1. Au2TeS (Cmc21): PBEsol (remark: doubtful) nearest-neighbor distance averaged over all atoms 2.514 angstrom, a 3.947 angstrom, cell parameter along the b axis 11.74 angstrom
2. Cd5Hg2Se7 (R3m): HSE06 calculated band gap 0.81 eV
3. BaSrCa2As2O (I4mm): SevenNet-l3i5 (machine-learned potential) (remark: without LO-TO splitting) maximum zone-center phonon frequency (no LO-TO splitting) 308 cm-1
4. RaAs2O6 (P-31m), uniaxial [1-100] strain of +0.8%: HSE06 electron effective mass 0.40 m_e
5. B2AsBi (R3m): LDA (remark: doubtful: it includes the strain energy of another functional's geometry) heat of formation 0.52 eV per atom
6. Ru3CoAgAl4 (Fmm2), +1.2% biaxial strain in the (001) plane: SevenNet-l3i5 (machine-learned potential) strain energy 2.083 meV/atom, ⟨σ_∥⟩ (tension positive) 1.977 GPa
7. B2 ruthenium monoaluminide (Pm-3m): HISS+SOC D(E) averaged from about 0.2 eV below to about 0.2 eV above E_F 0.565 states/eV per atom, average band velocity magnitude at E_F 6.897 10⁵ m/s
8. GaAlPAs (Pmm2): DD-RSH-CAM calculated direct gap E_g,dir 2.121 eV
9. SnTa2Se4 (C2/m): PET-OMat-S (machine-learned potential) heat of formation -0.66 eV per atom
10. Sc3CoIn (P63/mmc), uniaxial [1-100] strain of -2.4%: MS2 D(E) averaged from about 0.2 eV below to about 0.2 eV above E_F 0.895 states/eV per atom
11. ZrNiGe4 (P4/mmm): r2SCAN a 3.818 angstrom, c 7.281 angstrom, crystal density 6.891 g/cm^3, nearest-neighbor distance averaged over all atoms 2.516 angstrom, smallest first-neighbour distance of germanium 2.451 angstrom, d_max from Ge to its first coordination shell 3.074 angstrom
12. Zn4SeTe3 (Cmmm): r2SCAN volume 22.4 Å3/atom